BaGaSbO (R3m) was studied in HSE06, where its calculated smallest direct gap equals 1.36 eV and its calculated band gap in the presence of spin-orbit coupling equals 1.08 eV. B$_2$O$_3$ (R3) was studied in r²SCAN, where its calculated smallest direct gap equals 7.11 eV. Within HSE06, KNaNb$_2$O$_6$ (R3) is found to have a calculated smallest direct gap of 3.77 eV. Within HSE06, fluorite-type CoF$_2$ is found to have a calculated smallest direct gap of 5.76 eV and a mass density of 5.17 g/cm3. When CoF2 (P42/mnm) is measured, the density is 4.46 g/cm³ (298 K). PtSnTe (Pca2$_1$) was studied in HSE06, where its calculated smallest direct gap equals 0.38 eV. LiZnGaS$_2$ (R3m) was studied in r²SCAN, where its calculated smallest direct gap equals 2.21 eV. ScBr3(ClO2)2 (C2) was studied in r²SCAN, where its calculated smallest direct gap equals 1.96 eV. Within HSE06, BiBr3 (C2/m) is found to have a calculated smallest direct gap of 3.45 eV. Within HSE06, Zn(HCO$_2$)(OH) (Cc) is found to have a calculated smallest direct gap of 6.64 eV. Within HSE06, TeCl6 (R-3) is found to have a calculated smallest direct gap of 2.32 eV. Within r²SCAN, SrSbSe$_2$I (Pnma) is found to have a calculated smallest direct gap of 1.29 eV. Within HSE06, CaMg2GaN3 (R3m) is found to have a calculated smallest direct gap of 1.59 eV.